DFT results

crystal; symmetry; experiment; method; remark; calculated energy gap [eV]
AgGaGeS4; P1, #1; AgGaGeS4 (Fdd2): band gap 2.95 eV; DFT-HSE06; -; 2.65
NaMgAs; P4/nmm, #129; -; GW (G₀W₀@r²SCAN); -; 2.30
Ni2PtS4; Imma, #74; -; DFT-HSE06; -; 0.00
BiCd4O(BO3)3; Cm, #8; -; GW (G₀W₀@r²SCAN); -; 4.00
Ca2MoO5; C2, #5; -; DFT-HSE06; -; 4.41
Ca2TiO4; I4/mmm, #139; -; GW (G₀W₀@r²SCAN); -; 4.03
RbBa2PaS5; Immm; -; DFT-HSE06; -; 2.53
Sm3Tb(PO4)4; Cm, #8; -; DFT-HSE06; 4f levels left out; 7.63
CaTi2F10; C2, #5; -; DFT-r2SCAN; -; 4.89
V4Cr3Ni; Pmmm, #47; -; DFT-r2SCAN; -; 0.00
Ta2O5; C2; Ta2O5 (orthorhombic): band gap 4.1 eV; DFT-HSE06; -; 3.89
Ba2AgZn7; P-4m2, #115; -; DFT-r2SCAN; -; 0.00
FeCrTe4; P2/m; -; DFT-HSE06; -; 0.00
Y5Te6; C2/m, #12; -; r²SCAN+rVV10; -; 0.00
SrLaMgTaO6; F-43m, #216; -; DFT-HSE06; -; 5.22
Li8CrS6; P6_3cm, #185; -; DFT-HSE06; -; 2.32